According to rev-vdW-DF2, the reaction MoBr* + H* → Mo* + HBr* on Si-terminated hexagonal MoSi2(10-11) (remark: the saddle is mainly another motion than the bond's breaking) has a Mo-Br distance in the transition state (breaking bond) of 4.80 Å, a Br-H distance in the transition state (forming bond) of 1.46 Å, a magnitude of the transition state's imaginary frequency (rigid slab) of 159 cm-1, a net Bader charge on the adsorbate in the transition state of -0.03 e and a zero-point correction to the forward barrier of -0.04 eV.